Within rVV10, AuCdI3 (space group #12) is found to have a shear modulus (Hill average) of 6.08 GPa, a Young's modulus (Hill average) of 16.76 GPa and a Poisson's ratio (Hill average) of 0.378. Within PET-OMAD-S (machine-learned potential), PbSe2Zn (space group #31) is found to have a shear modulus (Hill average) of 13.28 GPa, a Young's modulus (Hill average) of 34.19 GPa, a Poisson's ratio (Hill average) of 0.288, a longitudinal speed of sound in a polycrystal of 2.580 km/s, a transverse speed of sound in a polycrystal of 1.409 km/s and an elastic Debye temperature of 156.5 K. Within MACE-MPA-0 (machine-learned potential), Cu2Pb3GeAs6 (space group P1) is found to have a shear modulus (Hill average) of 12.90 GPa, a Young's modulus (Hill average) of 35.61 GPa, a highest zone-centre vibration of the computed cell of 230.5 cm⁻¹, an energy of mixing from CuGe2As3 and CuPb2As3 in the Cc structure of 9.565 meV/atom, a Poisson's ratio (Hill average) of 0.380 and a longitudinal speed of sound in a polycrystal of 3.185 km/s. Within PET-OMAD-S (machine-learned potential), Cd2AsI (space group I-42d) is found to have a shear modulus (Hill average) of 10.55 GPa, a Young's modulus (Hill average) of 28.54 GPa, an elastic constant C11 of 38.59 GPa, an elastic constant C12 of 26.59 GPa, an elastic constant C13 of 28.99 GPa and an elastic constant C33 of 47.92 GPa. Within PET-OMat-S (machine-learned potential), Ba2Sr2Zn (space group #123) is found to have a shear modulus (Hill average) of 6.14 GPa, a Young's modulus (Hill average) of 15.88 GPa, an elastic constant C11 of 20.61 GPa, an elastic constant C12 of 9.22 GPa, an elastic constant C13 of 7.73 GPa and an elastic constant C33 of 24.85 GPa. ordered Cs0.8K0.2F (space group #79) was studied in PET-MAD-S 1.6 (machine-learned potential), where its shear modulus (Hill average) equals 9.13 GPa, its Young's modulus (Hill average) equals 24.38 GPa, its elastic constant C11 equals 44.43 GPa, its elastic constant C12 equals 17.43 GPa, its elastic constant C13 equals 11.43 GPa and its elastic constant C33 equals 51.38 GPa. ordered Hf0.25Zr0.5Ti0.25N (space group #47) was studied in SevenNet-l3i5 (machine-learned potential), where its shear modulus (Hill average) equals 125.4 GPa, its Young's modulus (Hill average) equals 321.3 GPa, its Poisson's ratio (Hill average) equals 0.281, its longitudinal speed of sound in a polycrystal equals 7.027 km/s, its transverse speed of sound in a polycrystal equals 3.878 km/s and its elastic Debye temperature equals 568.9 K. F6InLa (space group #225) was studied in vdW-DF3-opt1, where its shear modulus (Hill average) equals 25.48 GPa, its Young's modulus (Hill average) equals 68.63 GPa, its elastic constant C11 equals 189.5 GPa, its elastic constant C12 equals 17.15 GPa and its elastic constant C44 equals 7.59 GPa. Within PET-MAD-S 1.6+D3(BJ) (machine-learned potential), AlGaN3Sc (space group #107) is found to have a shear modulus (Hill average) of 168.1 GPa, a Young's modulus (Hill average) of 406.2 GPa, an elastic constant C11 of 485.5 GPa, an elastic constant C12 of 52.49 GPa, an elastic constant C13 of 153.8 GPa and an elastic constant C33 of 395.2 GPa. Within MACE-MPA-0 (machine-learned potential), AuMg5 (space group #123) is found to have a shear modulus (Hill average) of 15.94 GPa, a Young's modulus (Hill average) of 42.39 GPa, an elastic constant C11 of 58.87 GPa, an elastic constant C12 of 31.93 GPa, an elastic constant C13 of 38.31 GPa and an elastic constant C33 of 42.55 GPa. Within PET-MAD-S 1.6 (machine-learned potential), Cl6Cs2GeMg (space group #225) is found to have a shear modulus (Hill average) of 19.13 GPa, a Young's modulus (Hill average) of 47.69 GPa, an elastic constant C11 of 59.06 GPa, an elastic constant C12 of 17.52 GPa, an elastic constant C44 of 18.10 GPa and a Poisson's ratio (Hill average) of 0.247. Within MACE-MPA-0 (machine-learned potential), HfNiSi (space group I4/mmm) is found to have a shear modulus (Hill average) of 85.35 GPa, a Young's modulus (Hill average) of 216.7 GPa, an elastic constant C11 of 216.8 GPa, an elastic constant C12 of 111.7 GPa, an elastic constant C13 of 121.7 GPa and an elastic constant C33 of 281.2 GPa. NaPt2Se3 (space group R-3m) was studied in PET-OMat-S (machine-learned potential), where its shear modulus (Hill average) equals 11.85 GPa, its Young's modulus (Hill average) equals 31.11 GPa, its elastic constant C11 equals 79.81 GPa, its elastic constant C12 equals 26.68 GPa, its elastic constant C13 equals 16.17 GPa and its elastic constant C33 equals 23.09 GPa. Mg4IrCuSn2 (space group P-6m2) was studied in PET-OMAD-S (machine-learned potential), where its shear modulus (Hill average) equals 29.09 GPa, its Young's modulus (Hill average) equals 77.45 GPa, its elastic constant C11 equals 137.7 GPa, its elastic constant C12 equals 100.2 GPa, its elastic constant C13 equals 26.67 GPa and its elastic constant C33 equals 124.7 GPa. Mg2GeO4 (space group I-42m) was studied in rigid-ion Morse (force field) (remark: doubtful: it relaxed to a cell whose proportions differ from the given one's by over 8%), where its shear modulus (Hill average) equals 20.13 GPa, its Young's modulus (Hill average) equals 55.97 GPa, its elastic constant C11 equals 86.89 GPa, its elastic constant C12 equals 77.00 GPa, its elastic constant C13 equals 87.95 GPa and its elastic constant C33 equals 120.4 GPa. Measurements on Mg2GeO4 (spinel, Fd-3m) find a shear modulus of 110 GPa (single crystal, 298 K). Na2LiBi (space group P63/mmc) was studied in PET-MAD-S 1.6+D3(BJ) (machine-learned potential), where its shear modulus (Hill average) equals 17.93 GPa, its Young's modulus (Hill average) equals 42.14 GPa, its elastic constant C11 equals 50.83 GPa, its elastic constant C12 equals 9.88 GPa, its elastic constant C13 equals 4.66 GPa and its elastic constant C33 equals 54.58 GPa.